C₇Si₄Ti₃ (R3m) was studied in SevenNet-0 (machine-learned potential), where its isotropic shear modulus μ (Hill approximation) equals 51.88 GPa, its isotropic Young's modulus in the Voigt–Reuss–Hill (VRH) scheme equals 143.2 GPa, its elastic stiffness coefficient c11 equals 311.2 GPa, its elastic stiffness coefficient c12 equals 150.6 GPa, its elastic stiffness coefficient c13 equals 130.2 GPa and its elastic stiffness coefficient c33 equals 339.6 GPa.